Task: estimate the RPBE result for cubic SrF<sub>2</sub> (Fm-3m) (fluorite structure, (001)[100] shear, other stress components relaxed).
Answer: Cauchy shear stress at 21% shear strain 4.59 GPa and Cauchy shear stress at 24.5% shear strain 5.18 GPa

Task: estimate the RPBE result for AlAs (F-43m) (under a constant hydrostatic tension of 2 GPa, in shear on (111) along [11-2], other stresses relaxed, stress and strain counted from the hydrostatic state).
Answer: Cauchy shear stress at 21% shear strain 4.73 GPa, Cauchy shear stress at 24.5% shear strain 5.16 GPa, Cauchy shear stress at 28% shear strain 5.51 GPa, Cauchy shear stress at 31.5% shear strain 5.79 GPa, Cauchy shear stress at 35% shear strain 5.95 GPa and Cauchy shear stress at 38.5% shear strain 6.00 GPa

Task: estimate the RPBE result for cubic BAs (F-43m) (relaxed shear on the (111) plane in the [11-2] direction at a fixed hydrostatic pressure of −2 GPa, stress and strain measured from equilibrium at that pressure).
Answer: Cauchy shear stress at 42% shear strain 18.0 GPa and Cauchy shear stress at 45.5% shear strain 17.9 GPa

Task: estimate the DFT-r2SCAN result for cubic InAs (F-43m) (fully relaxed (111)[1-10] shear deformation).
Answer: Cauchy shear stress at 21% shear strain 3.76 GPa, Cauchy shear stress at 24.5% shear strain 4.07 GPa, Cauchy shear stress at 28% shear strain 4.28 GPa, Cauchy shear stress at 31.5% shear strain 4.40 GPa, Cauchy shear stress at 35% shear strain 4.36 GPa and Cauchy shear stress at 38.5% shear strain 4.07 GPa

Q: What does DFT-r2SCAN give for tetragonal TiO<sub>2</sub> (I4<sub>1</sub>/amd) (anatase, (010)[100] shear, remaining stresses relaxed to zero) (remark: past the first instability in r2SCAN)?
A: The Cauchy shear stress at 38.5% shear strain is 20.8 GPa and the Cauchy shear stress at 42% shear strain is 20.7 GPa.